When the isolated neutral Ni–Te diatomic system (spin treatment: unrestricted, state: lowest found) is calculated with scalar-relativistic LDA (remark: unlike r2SCAN's), the difference between the numbers of majority- and minority-spin electrons at 0.35 Å is 2 and the difference between the numbers of majority- and minority-spin electrons at 0.4 Å is 0.00.

We ran ωB97M-V//ωB97X-D3(BJ) on the CBrI2 + Br channel of gas-phase CBr2I2 dissociation (remark: not checked against measurements) and found that its bond strength (BDE, 0 K) is 2.17 eV.